Computed values

formula; case; method; remark; vertical ionization energy [eV]; vertical electron affinity [eV]; adiabatic EA [eV]; negative-ion vertical detachment energy [eV]
gaseous SnCl3(OSiH3); name: trichloro(siloxo)tin; B2GP-PLYP-D3(BJ)//ωB97X-D3(BJ); not checked against measurements; 11.55; 1.13; 2.40; 3.75